Calculated properties

We ran r²SCAN ΔSCF on r²SCAN+rVV10 geometries on a surface Hf atom (bonded to 6 O, and to N of the adsorbate; 3.2 Å below the adsorbate-free surface's top heavy atom) beside intact adsorbed HNMe2 on OH-terminated amorphous HfO2 (6.7 OH nm⁻²) (coverage 0.84 per nm²) (remark: its lab check passed, but had no case like this; one small patch, and a learned potential made the glass; less sure for a transition metal in a compound) and found that its ΔBE(Hf 4f7/2) vs. the substrate peak is 0.19 eV, its initial-state contribution to the substrate-referenced hafnium 4f7/2 binding-energy shift is 0.13 eV and its final-state relaxation term in BE(Hf 4f7/2) − BE(substrate Hf 4f7/2) is 0.06 eV.